First-principles data

LAK gives Pb substituting for Si (site 1 of 2) in 4H-SiC (P63mc) (1 in 36) (remark: doubtful: it includes the strain energy of another functional's geometry) a substitutional energy of 5.46 eV.
r2SCAN gives Ca substituting for K (14-fold site) in K5PdO2I (P4/mmm) (1 in 20) a theoretical largest energy gap near the Fermi level of 0.699 eV and a theoretical HOMO-LUMO gap of 0.000 eV.